Calculated properties

* Pd$_4$EuB$_4$ [P4$_2$/n]: PBE+U magnetic moment 0.79 μB/atom
* VMn$_2$P$_2$O$_9$ [I4cm]: PBE+U E$_f$ -2.56 eV per atom